Computed values

Within r²SCAN, RaGa2SiS6 (#1) is found to have a field gradient Vzz (Ra) of 3.62 ×10²¹ V/m², a field gradient's asymmetry (Ra) of 0.84, a field gradient Vzz (Si) of 0.66 ×10²¹ V/m² and a field gradient's asymmetry (Si) of 0.02.